{"compound": "La1 O7 Si2 Y1", "space_group": "C2", "method": "MACE-MPA-0 (machine-learned potential)", "remark": "doubtful: the cell and its end members may not have kept one structure", "ΔH_mix relative to Y2Si2O7 (C2/m) and La2Si2O7 (C2/m) [meV per atom]": -1.226}